Computed values

BaRbSb (Pnma, #62), (1 0 1) slab by DFT-r2SCAN => surface energy per unit area 0.34 J/m2
RbTe2O6 (C2/m, #12), temperature: 300 by Boltzmann equation in r2SCAN => mean relative phonon linewidth at room temperature (r2SCAN) 3.0 %, fractional contribution of intermode tunnelling to κph at room temperature from the phonon Boltzmann equation in r2SCAN 43.14 %